Calculations on monoclinic cadmium metastannate in P2_1/m (uniaxial [010] strain of -1.5%) with r2SCAN meta-GGA yield a static dielectric constant of 9.
Calculations on rhombohedral beryllium cadmium zinc telluride (Be2CdZn2Te5) in R3m with r2SCAN meta-GGA yield a static dielectric constant of 10.
Calculations on monoclinic Rb2NaLiZn2O4 in Cm with r2SCAN meta-GGA yield a static dielectric constant of 10.
Calculations on tetragonal magnesium tungstate in I4_1/a with r2SCAN meta-GGA yield a static dielectric constant of 19. When MgWO4 (P2/c) is measured, the static permittivity is 18 (298 K, eps11 component, 5-500 kHz).
With r2SCAN meta-GGA, we obtain for tetragonal cesium thallium vanadium selenide (Cs2TlVSe4) in I-42m (0.5 GPa) a static dielectric constant of 11.
Calculations on tetragonal lanthanum arsenate in I4_1/amd (constrained to the InAsO4 lattice) with r2SCAN meta-GGA yield a static dielectric constant of 10.
With DFT (PBEsol), we obtain for Na2PbCdCl6 in R3 (+1.5% uniaxial strain along [1-100], other dimensions held) a static dielectric constant of 11.
Calculations on tetragonal magnesium orthogermanate in I-42m with DFT (PBEsol) yield a static dielectric constant of 6.
Calculations on monoclinic sodium lithium niobium oxide (Na2LiNb3O6) in Cm with r2SCAN meta-GGA yield a static dielectric constant of 13.
Calculations on Rb4SeTe in R-3m with r²SCAN+D4 yield a static dielectric constant of 6.
Calculations on SrMgO2 in P4/nmm with r2SCAN meta-GGA yield a static dielectric constant of 19.
Calculations on ZnN6 in C2 (-1.6% biaxial strain in the (001) plane) with r2SCAN meta-GGA yield a static dielectric constant of 5.
Calculations on cubic ordered Sn0.5Ge2.5N4 in F-43m with DFT (PBEsol) yield a static dielectric constant of 17.
Calculations on Al2CO in I-42d with DFT (PBEsol) yield a static dielectric constant of 12.
With r2SCAN meta-GGA, we obtain for monoclinic lithium silver gold fluoride (Li3Ag2AuF6) in C2/m a static dielectric constant of 8.
Calculations on trigonal potassium lithium beryllium phosphide (KLiBe2P2) in P-3m1 with DFT (PBEsol) yield a static dielectric constant of 13.